Simulation summary

With LAK, we obtain for Be3CuS4 [P-43m] (remark: doubtful: it includes the strain energy of another functional's geometry) a ΔH_mix relative to BeS (F-43m) and CuS (F-43m) of 88.48 meV atom⁻¹.
Calculations on BeCuS2 [P-4m2] with LAK (remark: doubtful: it includes the strain energy of another functional's geometry) yield a ΔH_mix relative to BeS (F-43m) and CuS (F-43m) of 60.05 meV atom⁻¹.